Computed values

amorphous In-Ga-Zn-O (In:Ga:Zn = 3:1:2), Ga atom (bonded to 4 O; 3.77 Å from the defect) at interstitial H (charge -1; as H on metal; nearest metals Zn at 1.6 Å, Zn at 1.8 Å, Zn at 3.0 Å, Zn at 3.6 Å and Ga at 3.7 Å) by DFT-r2SCAN (remark: such values missed their lab check; a learned potential made the glass; usually not the lowest form at this charge; includes a lasting rearrangement of the glass) -> quadrupole coupling C_Q of ⁷¹Ga 12.0 MHz, field-gradient asymmetry η 0.32
the reaction CH3NCH2CH(CH3)O* → CH3CHCH2NCH3* + O* on Al/Cu-terminated θ-CuAl2(101) by rev-vdW-DF2 -> C-O distance in the transition state (breaking bond) 2.06 Å, magnitude of the transition state's imaginary frequency (rigid slab) 348 cm-1, net Bader charge on the adsorbate in the transition state -2.07 e, zero-point correction to the forward barrier -0.11 eV
silicon carbide [P6_3mc], wurtzite, uniaxial tension along [10-10], all other stress components relaxed by DFT-r2SCAN -> lowest phonon frequency (over a small supercell's wavevectors without the translations, negative if imaginary, at 15% tensile strain) 5.84 THz
Ge(111), with one H on each top Ge atom, etch step (*Ge)SiH2(OH) + HCl(g) → *GeH + SiH2Cl(OH)(g) (HCl breaking the last Si-Ge back bond), 1.25 nm² cell by r2SCAN+rVV10 (remark: its k-points omit Γ, so the gap may be too wide) -> lowest unoccupied level of the slab (after the step, with any gaseous product gone, relative to vacuum) -3.20 eV
reaction Ru(cymene)(chd)* → Ru(chd)* + cymene* on Ru(10-15) precovered with 0.6 cymene per nm², 1.69 nm² cell, chd: 1,3-cyclohexadiene, cymene: p-cymene by RPBE//rev-vdW-DF2 (remark: an adsorbate's ring lies on the surface, and has nearly left its metal; it may split as it lands; the barrier may be far too high, as the path may not begin at the reactant's lowest pose; the search may have missed a lower arrangement of the layer) -> activation barrier from the adsorbed reactant 0.95 eV
monoclinic zirconia, complex of a Hf dopant on a Zr site and an Al dopant on a Zr site (HfZr–AlZr), charge -1, atom: Hf with 7 O at 2.04 to 2.25 Å, part of the defect by DFT-r2SCAN -> Bader charge of Hf (ground state) 2.64 e
bare m-HfO2(001) surface, surface Hf atom (bonded to 6 O; 0.9 Å below the adsorbate-free surface's top heavy atom) beside reacted SiMe3(NHSiMe3) (split into C3H10NSi (on Hf) and C3H9Si (on O)), coverage = 0.95/nm2 by r2SCAN+rVV10 (remark: the surface is metastable, as it has a lower form; other products may be lower) -> shortest bond length Hf-O 2.03 Å, longest bond length Hf-O 2.27 Å
amorphous In-Ga oxide (In:Ga = 1:2), O atom (bonded to 1 In and 3 Ga; 3.90 Å from the defect) at interstitial H (charge -1; as a hydroxyl; nearest metals Ga at 2.4 Å, Ga at 2.6 Å, In at 2.6 Å, Ga at 2.7 Å and In at 3.0 Å) by LAK on r2SCAN geometries (remark: such values missed their lab check; a learned potential made the glass; metals trap two of the electrons, and in HSE06 such forms are almost never as stable as charge +1) -> quadrupole coupling C_Q of ¹⁷O 2.46 MHz
aqueous cleavage of the Ge-H bond of GeH2(GeH3)-H (a cluster model of germanium) by acid hydrolysis with H3O⁺, 3 additional explicit water molecules, 1 M etchant, direct pathway without adduct formation by ωB97M-V/SMD//B3LYP-D4 (remark: this method missed its lab check) -> electronic energy of the reactant complex relative to the separated reactants -23.3 kJ/mol, electronic energy of the transition state relative to the separated reactants (Ge-O forms, Ge-H breaks and 2 H transfers) 89.4 kJ/mol, electronic energy of the product complex relative to the separated reactants -10.0 kJ/mol
tungsten carbide [P-6m2], WC-type phase, uniaxially strained normal to (10-10), no Poisson relaxation by DFT-r2SCAN -> distance between the W-C neighbours that the load stretches most (at 0% tensile strain) 2.199 Å, distance between the W-C neighbours that the load stretches most (at 1.2% tensile strain) 2.212 Å, distance between the W-C neighbours that the load stretches most (at 3% tensile strain) 2.233 Å, distance between the W-C neighbours that the load stretches most (at 6% tensile strain) 2.270 Å, distance between the W-C neighbours that the load stretches most (at 9% tensile strain) 2.312 Å, distance between the W-C neighbours that the load stretches most (at 12% tensile strain) 2.360 Å
Si substituting for Mo at the coincidence interface of tetragonal MoSi2(110) with Si-terminated 3C-SiC(111), interface area per antisite atom 0.71 nm², commensurate at 4:9 surface cells, 0.1° twist, SiC strains -2% / -2.3% by RPBE (remark: not checked against measurements; an idealized interface, with no sites tried inside the SiC) -> segregation energy from a substitutional site in bulk MoSi2 (negative if bound) (most stable site) -3.02 eV
bare W(110), ordered monolayer of the phosphonic acid C11H26NO3P (R-PO(OH)2 → RPO3H* + ½ H2, R = 11-aminoundecyl), 4.72 molecules per nm², 1 per cell by optB88-vdW on rev-vdW-DF2 geometries (remark: not checked against measurements) -> reaction energy per molecule (from the uncoated surface and the gas, negative if favourable) -4.31 eV